NaCo2F6 (space group P312)
functional: r²SCAN+U
crystal density: 3.72 g/cm3
energy above the convex hull of competing phases: 28 meV atom⁻¹

BaY2TiO6 (space group C2/m)
functional: r2SCAN
theoretical direct band gap: 3.77 eV